[r2SCAN meta-GGA] TaC (#194), B4-type starting model: formation energy = -0.6 eV atom⁻¹; vs lab value: TaC (Fm-3m): formation enthalpy = -144.63 kJ/mol (298 K)
[DFT (PBE)] RuNi2Cu2 (I4/mmm) (remark: doubtful: it includes the strain energy of another functional's geometry): formation energy = 0.2 eV atom⁻¹